DFT results

With rVV10, we obtain for Sn$_2$SSe (Pmn2$_1$) an electron band mass of 0.19 m₀.